Simulation summary

- Pd<sub>2</sub>Ni (C2/m): MEAM (force field) shear modulus (Hill average) 58.52 GPa, Young's modulus (Hill average) 159.0 GPa, Poisson's ratio (Hill average) 0.358, longitudinal speed of sound in a polycrystal 4.911 km/s, transverse speed of sound in a polycrystal 2.308 km/s, elastic Debye temperature 323.4 K
- Fe<sub>3</sub>Ni<sub>5</sub> (R3m), (11-20) facet, 3.7 Å film: DFT (r2SCAN) surface energy 2.34 J/m2
- Hf<sub>2</sub>Co<sub>6</sub>B (Fm-3m): DFT-PBEsol lowest optical phonon at the zone centre (negative if imaginary) 94.76 cm⁻¹
- CaTlTeI, sheet: HISS (remark: doubtful) electron affinity 3.52 eV
- B2 PdAl (Pm-3m), substitutional Hf impurity at the Pd site (Hf<sub>Pd</sub>), 3.7% Hf: DFT-PBEsol density of states within about 0.4 eV of the Fermi level 0.346 states/eV per atom
- Rh<sub>2</sub>PdSn (I4/mmm), neutral Rh-site vacancy (V<sub>Rh</sub>), 32-atom cell: DFT (r2SCAN) mean outward shift of the defect site's first shell of neighbours -0.039 Å, largest shift of a host atom 0.128 Å
- MgZnO2 (Pmc21), (010) surface, 5.6 Å film: WC ionization potential 5.33 eV
- Pd<sub>4</sub>Cu<sub>5</sub> (I4/mmm), (110) facet, 11.3 Å film: r²SCAN+rVV10 density of states within about 0.2 eV of the Fermi level 0.537 states/eV per atom
- Sc6AsS5 (C2/m): DFT-PBEsol density of states within about 0.4 eV of the Fermi level 0.468 states/eV per atom, shear modulus (Hill average) 59.72 GPa, Young's modulus (Hill average) 150.9 GPa, Poisson's ratio (Hill average) 0.263, longitudinal speed of sound in a polycrystal 6.824 km/s, transverse speed of sound in a polycrystal 3.868 km/s
- MgB<sub>4</sub> (Pnma), (001) facet, 3.7 Å film: DFT (LDA) calculated band gap 0.00 eV
- zircon-type LuVO<sub>4</sub>, substitutional Ni impurity at the vanadium site (Ni<sub>V</sub>), 1 in 6: hybrid DFT (HSE06) (remark: doubtful: it includes the strain energy of another functional's geometry) substitution energy 10.55 eV
- ZrPd<sub>2</sub>In, (110)-oriented film, about 9 Å thick, with Mg for the outermost In: hybrid DFT (HSE06) calculated band gap 0.00 eV
- TaMo10 (C2/m), (100) surface, 11.2 Å film: PET-OMat-S (machine-learned potential) surface energy 3.13 J/m2
- ScMnF<sub>5</sub> (C2/c), neutral F-site vacancy (V<sub>F</sub>) (site 1 of 3), 28-atom cell: DD-RSH-CAM calculated gap between filled and empty levels 4.151 eV, net spin moment of the cell 19 μB, largest spin moment on one atom 4.480 μB
- MgCd<sub>2</sub>O<sub>3</sub> (Cmc2<sub>1</sub>), (100) facet, 15.8 Å film: DFT (r2SCAN) calculated smallest direct gap 1.399 eV
- Ba<sub>2</sub>Pd<sub>5</sub>B<sub>4</sub> (C2/m), substitutional Ga impurity at the B site (Ga<sub>B</sub>) (9-fold site), 1 in 12: DFT (r2SCAN) lattice constant a 10.57 Å, lattice constant b 5.649 Å, lattice constant c 7.756 Å, mean distance from the doped site to its 2 nearest neighbours 2.099 Å, change in volume per atom 2.655 %
- La<sub>2</sub>SeS<sub>3</sub> (Pc): r²SCANh (remark: doubtful: it includes the strain energy of another functional's geometry) energy of mixing from LaSe2 and LaS2 in the P21/c structure 2.114 meV/atom
- Co<sub>3</sub>Ni<sub>2</sub>Si<sub>5</sub> (P4/mmm): DFT (r2SCAN) formation energy -0.27 eV/atom
- MoRu<sub>2</sub>Ni<sub>2</sub> (I4mm): BLYP density of states within about 0.4 eV of the Fermi level 1.249 states/eV per atom
- W<sub>4</sub>Os<sub>8</sub>Ga<sub>3</sub>Sn (I4/mmm): DFT-PBEsol density of states within about 0.4 eV of the Fermi level 0.719 states/eV per atom
- Y3ZnGa2 (P4/mmm): DFT (r2SCAN) formation energy -0.59 eV/atom
- VOF (P4<sub>1</sub>2<sub>1</sub>2): DFT-PBEsol density of states within about 0.4 eV of the Fermi level 0.642 states/eV per atom, spin polarisation near the Fermi level 99.98 %, largest spin moment on one atom 1.585 μB
- Ta<sub>8</sub>Pt (I4/mmm), neutral antisite Pt on the Ta sublattice (Pt<sub>Ta</sub>) (8-fold site), 27-atom cell, Ta-rich: DFT (r2SCAN) formation energy 1.30 eV
- MoPd<sub>3</sub> (R-3m), (11-20) facet, 4.1 Å film: hybrid DFT (HSE06) density of states within about 0.2 eV of the Fermi level 0.828 states/eV per atom